Computed values

DFT (r2SCAN) run on Al19Fe7Ga5 (R3) finished: modulus of elasticity in shear = 72 GPa, Young's modulus (Y) = 184 GPa
DFT (r2SCAN) run on In3Te4Tl (I422) finished: modulus of elasticity in shear = 13 GPa, Young's modulus (Y) = 33 GPa
DFT (r2SCAN) run on Be4O7Se (P1) finished: modulus of elasticity in shear = 52 GPa, Young's modulus (Y) = 130 GPa
r²SCAN+U run on K3Ni2O6Sb (P6_3/mcm) finished: modulus of elasticity in shear = 63 GPa, Young's modulus (Y) = 159 GPa
DFT (r2SCAN) run on NaLiZnS2 (P3m1) finished: modulus of elasticity in shear = 28.2 GPa, Young's modulus (Y) = 70.2 GPa
DFT (r2SCAN) run on Zn4Hf3O10 (Pmn21) finished: modulus of elasticity in shear = 63 GPa, Young's modulus (Y) = 170 GPa
r²SCAN+rVV10 run on As8BeCd2Zn (C222) finished: modulus of elasticity in shear = 29 GPa, Young's modulus (Y) = 74 GPa
DFT (r2SCAN) run on NiSc2Tc (P4/mmm) finished: modulus of elasticity in shear = 35 GPa, Young's modulus (Y) = 95 GPa
r²SCAN+rVV10 run on thortveitite-type scandium pyrogermanate finished: modulus of elasticity in shear = 60 GPa, Young's modulus (Y) = 160 GPa
DFT (PBEsol) run on RhO2 (P42/mnm) finished: modulus of elasticity in shear = 101 GPa, Young's modulus (Y) = 269 GPa
DFT (r2SCAN) run on dimolybdenum boride (Mo2B) (I4/m) finished: modulus of elasticity in shear = 158 GPa, Young's modulus (Y) = 404 GPa
r²SCAN+U run on Cu2La2O5 (Pnma) finished: modulus of elasticity in shear = 53 GPa, Young's modulus (Y) = 141 GPa